Computed values

4H-SiC, O_C-P_Si associate, 4H polytype, charge +1, on the Si site with 4 C at 1.88 to 1.89 Å and the C site with 4 Si at 1.88 to 1.90 Å, atom: C with 1 P at 1.85 Å and 3 Si at 1.87 to 1.91 Å, 1.9 Å from the defect by r²SCAN ΔSCF (remark: such values missed their lab check) => C 1s XPS chemical shift vs. the equivalent site in the defect-free crystal 0.75 eV, C 1s core-level binding energy shift relative to the average over C sites in the perfect crystal 0.72 eV, C 1s BE shift due to initial-state effects, relative to the same lattice site in the pristine bulk 0.86 eV, final-state relaxation contribution to the C 1s BE shift from the perfect-lattice value at the same site -0.11 eV